Simulation summary

PBEsol + harmonic transition-state theory on rescaled r²SCAN geometries and vibrations predicts that F_i diffusion in VC (vanadium carbide) (Fm-3m, no. 225) (F on the C sublattice in equilibrium, displaced C ejected, ambient 1 bar HF plus 1 bar H2, dilute-limit, compound formation neglected) (remark: not checked against measurements; run without spin, though r2SCAN would give the crystal moments; the small cell strains the saddle, raising its energy; a lower path may have been missed) has a log₁₀ of the permeability Φ (atoms m⁻¹ s⁻¹) at 100 °C of -72.9, a log₁₀ of the permeability Φ (atoms m⁻¹ s⁻¹) at 400 °C of -31.9 and a log₁₀ of the permeability Φ (atoms m⁻¹ s⁻¹) at 800 °C of -12.9.
DFT-HSE06 gives a Ga atom (bonded to 4 N at 1.89 to 2.33 Å and 1 H at 1.94 Å; bonded to the added H; 4.3 Å into the Al0.25Ga0.75N from the interface at the N face (000-1) of GaN) at interstitial H (charge +1; 2.3 Å into the Al0.25Ga0.75N from the interface at the N face (000-1) of GaN) in a stack of pseudomorphic Al0.25Ga0.75N on GaN(0001) (remark: one small model of the interface; the alloy is an ordered stand-in) an IAO atomic charge of gallium in the electronic ground state of 0.85 e.
binary-encounter-Bethe (BEB) theory on G0W0 levels//ωB97X-D3(BJ) gives gaseous SiCl3(NSi2H6) (name: trichloro(disilylamino)silane) (remark: this method missed its lab check) a total electron-impact ionization cross section at the peak of 22.9 Å².
r²SCAN-D4//ωB97X-D3(BJ) predicts that the oxidative addition reaction Ru(CH2CHCH2)2 + CH3OH → RuH(CH2CHCH2)2(CH3O) in the gas phase (remark: the same calculation in ωB97M-V missed its lab check on transition metals' reaction enthalpies) has a H(products) − H(reactants) at 298 K of -73.1 kJ/mol.
DFT-HSE06 predicts that I on Se's site in zinc-blende ZnSe (F-43m) (with the pure elements as reservoirs) (remark: not checked against measurements) has a formation energy (EF = Eg/2) of 0.86 eV, a most stable charge state with the Fermi level at midgap of 1 e and a formation energy E_f of the defect with charge +1 for a Fermi level at the top of the valence band of -0.35 eV.
DFT-r2SCAN predicts that an In atom (bonded to 4 O and 1 H; to 5 O without the defect; 2.34 Å from the defect) at an O vacancy holding two H (charge +2; as one H on metal and a hydroxyl; the missing O was bonded to 2 In and 2 Zn; nearest metals Zn at 1.8 Å, In at 2.4 Å, In at 2.4 Å, Zn at 2.8 Å and Zn at 3.6 Å) in amorphous In-Zn oxide (In:Zn = 1:5) (remark: not checked against measurements; a learned potential made the glass; without the cell's charged background, about 0.2 eV higher per unit of positive charge; with the core hole its sign may differ) has an In 1s XPS binding energy shift (initial-state approximation) referenced to the mean of all In sites in the defect-free film of 0.52 eV and an initial-state ΔBE(In 1s) vs. the same atom without the defect of 0.32 eV.
DFT-PBEsol predicts that tetragonal (P42/nmc) Hf0.5Zr0.5O2 with Sc on 6.25% of the cation sites and W on 3.12% of the cation sites (stress-free, one quasi-random Zr15Hf14Sc2WO64 cell) (remark: the same calculation in r2SCAN+rVV10 missed its lab check) has a relative energy (polar Pca2_1 phase = 0) of 43.1 meV per formula unit.
ωB97X-D3(BJ) predicts that the gas-phase oxidative addition Ir(hfac)(CO)2 + CH3CH2I → Ir(C2H5)(hfac)I(CO)2 (hfac: hexafluoroacetylacetonate) (remark: the path may end in a higher isomer of the product) has an interatomic distance of the former C–I bond in the product of 4.81 Å, a MBO(C···I) for the cleaved bond in the product of 0.16, a length of the newly formed Ir–C bond in the product of 2.11 Å, a Mayer bond order (MBO) of the newly formed Ir–C bond in the product of 0.82, a length of the newly formed Ir–I bond in the product of 2.71 Å and a Mayer bond order (MBO) of the newly formed Ir–I bond in the product of 0.68.
RPBE//rev-vdW-DF2 gives the reaction Ni(dmap)2* → Ni(dmap)* + dmap* on Al/Ni-terminated NiAl(110) precovered with 12.2 Al per nm² (1.64 nm² cell, dmap: 1-dimethylamino-2-propoxide) (remark: the clean surface was searched harder than the layer; the saddle is mainly another motion than the bond's breaking; DFT didn't follow the whole path; the clean surface's value is doubtful; further bonds break past the saddle; it binds differently on the clean surface) a change in transition-state energy from the clean surface, with both energies relative to the gas of -0.97 eV.
DFT-HSE06 predicts that the complex formed by a P dopant on a Si site and a vacancy on the C sublattice (PSi–VC) in zinc-blende silicon carbide (3C polytype, charge +2, spin 1/2, about C3v symmetry, nucleus: P with 3 C at 1.82 Å, part of the defect and with the most spin) has a spin-up minus spin-down electron count in the atom's Voronoi cell of 0.339 electrons, a local s-channel spin population (PAW-sphere projection) of 0.050 electrons, a p-projected spin magnetization within the atom's PAW sphere of 0.202 electrons and a d-orbital spin population in the atom's PAW sphere of 0.002 electrons.
r²SCAN+rVV10 predicts that a single Pb adatom on bare TiN(100) (remark: this method missed its lab check on metal adatoms; the program warned about an electronic state) has an adsorption energy relative to the free atom (negative = bound) of -2.535 eV.
PBEsol on HSE06 geometries gives the complex formed by a vacancy on the O sublattice and a vacancy on the O sublattice (VO–VO) in zircon (ZrSiO4) (charge -1, spin 1/2, about C2 symmetry, nucleus: O with 1 Si at 1.62 Å and 2 Zr at 2.13 to 2.26 Å, 3.96 Å from the atom with the most spin, mean of 2 alike) (remark: this charge is never the stable one; the sign means little, as η is near 1) a ¹⁷O quadrupolar coupling constant CQ of -2.45 MHz.
DFT-r2SCAN gives the complex formed by Bi at a substitutional site and C at a substitutional site (BiSi–CSi) in diamond cubic silicon (ground-state structure at each charge state q) a relaxation volume ΔV_rel of the 0 charge state of -5.9 Å³, a slope of the defect formation energy versus biaxial strain in the (001) plane (tensile positive) for charge state 0 of 45 meV/%, a minimum ∂E_form/∂ε over orientations, uniaxial tension along [110] with lateral relaxation, charge state 0 of -19 meV/% and a strain derivative of the defect formation energy for uniaxial stress along [110] (tensile strain positive), charge state 0, maximum over defect orientations of 62 meV/%.
HSE06-D3(BJ)//r²SCAN+rVV10 gives the reaction Hf(acac)* + F* + Sn(acac)2(g) → Hf(acac)2* + SnF(acac)(g) at a top Hf atom (originally bonded to 6 F) on amorphous-state HfOF2 (surface area of 1.39 nm² per cell) (remark: not checked against measurements; a state may be metastable; one site of one small amorphous model) a reaction energy ΔE for taking up the ligand of -0.63 eV.
r²SCAN on r²SCAN+rVV10 geometries gives a free-standing (101)-oriented anatase TiO2 film (I41/amd, 6 cation layers thick) (2×1 cell, bare, 2 Y on Ti sites and 1 O vacancy per 39 Å² cell, dopants in the outermost cation layer) (remark: not checked against measurements) a solution energy (taking up bixbyite Y2O3 and giving off rutile TiO2) of 0.677 eV per Y and a vacuum-level offset of the doped film minus that of the undoped film (dopant-side face relative to the opposite face) of -1.26 eV.
G0W0@ωB97X-D3(BJ)//ωB97X-D3(BJ) gives gaseous NbBr5 (name: niobium pentabromide) (remark: not checked against measurements) a negative of the energy of occupied level 7 relative to vacuum, counted from the highest, degenerate levels grouped of 13.3 eV, a negative of the energy of occupied level 8 relative to vacuum, counted from the highest, degenerate levels grouped of 23.8 eV, a negative of the energy of occupied level 9 relative to vacuum, counted from the highest, degenerate levels grouped of 24.4 eV and a negative of the energy of occupied level 10 relative to vacuum, counted from the highest, degenerate levels grouped of 24.7 eV.
DFT-r2SCAN predicts that an O atom (bonded to 3 Ga; 3.62 Å from the defect) at an O vacancy holding one H (charge +1; as H on metal; the missing O was bonded to 1 In, 2 Ga and 1 Zn; nearest metals Ga at 2.0 Å, Zn at 2.1 Å, In at 2.3 Å, Ga at 2.4 Å and Ga at 3.4 Å) in amorphous In-Ga-Zn oxide (In:Ga:Zn = 2:3:1) (remark: such values missed their lab check; a learned potential made the glass; includes a lasting rearrangement of the glass) has a ¹⁷O NMR quadrupolar coupling parameter C_Q of 5.01 MHz and an electric field gradient asymmetry parameter of 0.38.
r²SCAN ΔSCF on r²SCAN+rVV10 geometries predicts that an N atom (in C6H18HfN3; bonded to 2 C and Hf, and to Ti of the surface; one of 2 alike) of reacted HfCp(NMe2)3 (split into C6H18HfN3 (on Si and Ti) and C5H5 (on Ti)) on bare C54-phase TiSi2(001) (areal coverage of 0.64 per square nanometer) (remark: its lab check passed, but had no case like this; the thin slab distorts; the surface is metastable, as it has a lower form; other products may be lower) has an EB(N 1s) (EF = 0, calibrated to one experimental line) of 398.38 eV.
DFT-r2SCAN predicts that an O atom (bonded to 4 Zn; 3.02 Å from the defect) at an O vacancy (charge +2; the missing O was bonded to 1 Ga and 2 Zn; nearest metals Ga at 1.9 Å, Zn at 2.6 Å, Zn at 3.0 Å, Ga at 3.0 Å and Zn at 3.6 Å) in gallium zinc oxide (amorphous, 1 Ga per 2 Zn) (remark: such values missed their lab check; a learned potential made the glass) has a ¹⁷O NMR quadrupolar coupling parameter C_Q of -1.26 MHz and an electric field gradient asymmetry parameter of 0.18.
PBE0-D3(BJ)//ωB97X-D3(BJ) predicts that the gas-phase proton-transfer reaction TiBr2I2 + HI → TiBrI3 + HBr (remark: the same calculation in ωB97M-V missed its lab check on activation energies) has an activation enthalpy at 298 K relative to the separated reactants on the singlet surface of 45.1 kJ/mol.
DFT-r2SCAN predicts that a Ga atom (with a share of the trapped electrons; neighbours O at 1.90, 1.90 and 1.94 Å; nearest metal Ga at 2.66 Å; 1.47 Å from the defect) at an O vacancy (charge 0; the missing O was bonded to 1 In and 2 Ga; nearest metals Ga at 1.5 Å, Ga at 1.7 Å, In at 2.2 Å, Ga at 3.5 Å and Ga at 3.6 Å) in indium gallium oxide (amorphous, 1 In per 5 Ga) (remark: not checked against measurements; a learned potential made the glass; with the core hole its sign may differ) has a Ga 1s XPS binding energy shift (initial-state approximation) referenced to the mean of all Ga sites in the defect-free film of 0.14 eV and an initial-state ΔBE(Ga 1s) vs. the same atom without the defect of 0.29 eV.
DFT-HSE06 predicts that C interstitial near the SiO2/Si3N4 interface (1.3 Å into the amorphous SiO2 from interface 2, bonded to 1 N + 1 O + 1 Si at charge +2, bonded to 1 O + 2 Si at charge -2) (remark: one site in one model; a metastable level; its depth differs with its charge; this method missed its lab check; includes rebonding) has a charge transition level above the a-Si3N4 VBM for +2 → +1, at the fixed geometry of the initial charge state of 2.15 eV, an energy gained by relaxing the defect in charge state +1 from the geometry of charge state +2 of 1.64 eV, a charge transition level above the a-Si3N4 VBM for +1 → +2, at the fixed geometry of the initial charge state of -0.53 eV, an energy gained by relaxing the defect in charge state +2 from the geometry of charge state +1 of 1.03 eV and a ΔQ (+2/+1) of 12.3 amu^½ Å.
HSE06 on r²SCAN geometries predicts that an H that isn't a hydroxyl's at an O vacancy holding one H (charge 0; with one electron trapped on metals) in gallium zinc oxide (amorphous, 1 Ga per 1 Zn) (remark: not checked against measurements; a learned potential made the glass; such forms are almost never the stable ones; some sites may ionize in a larger cell; some sites aren't minima in HSE06) has an average isotropic ¹H hyperfine coupling constant over 33 sites of 59 MHz, a lowest ¹H A_iso among 33 sites of -41 MHz, a ¹H Fermi contact hyperfine coupling (highest of 33 sites) of 253 MHz, a standard deviation (1σ) of the ¹H isotropic hyperfine coupling constant over 33 sites of 62 MHz, an a_iso(¹H), mean of 3 sites with 1 Ga bonded of 60 MHz and an a_iso(¹H), mean of 9 sites with 2 Ga bonded of 59 MHz.
DFT-HSE06 predicts that O_i in a-In-Ga-O (In:Ga = 1:2) (mean over 6 sites with 1 In + 2 Ga around the defect's anion) (remark: a learned potential made the glass; not checked against measurements; it may sooner change its charge at some sites; a lower hop is often missed) has a lowest single-hop barrier (charge -2, the spare oxide ion moves on) of 1.23 eV.